Calculated properties

GGA-PBEsol predicts that Ta substituting for Nb (TaNb) in B4 Nb1 Y1 (Pmmm) (substitution level 1/4) has a substitution energy E$_{sub}$ of 0.06 eV.
DFT-LDA gives Pb substituting for In (site 3 of 3) in In3GaO6 (R3) (1 in 12) (remark: doubtful: it includes the strain energy of another functional's geometry) a substitution energy E$_{sub}$ of 2.04 eV.
PET-OMat-S (machine-learned potential) gives Ga substituting for Si (Ga$_{\mathrm{Si}}$) (site 2 of 3) in C5 Si3 V2 (P3m1) (substitution level 1/12) a substitution energy E$_{sub}$ of 1.52 eV.
PET-OMat-S (machine-learned potential) predicts that V substituting for Ti (site 1 of 2) in Ti2Si3C5 (P3m1) (1 in 6) has a substitution energy E$_{sub}$ of 0.39 eV.